Calculated properties

## ErSb on CdTe(001)
r2SCAN with HSE06 band edges results
remark: this method failed a lab check: a barrier's change between two contacts on one III–V crystal; this method failed a lab check: a barrier's change between two nitrides or other such compounds on Si or Ge; 4f levels left out
Schottky barrier height for electrons: 0.163 eV
Schottky barrier height for holes: 1.08 eV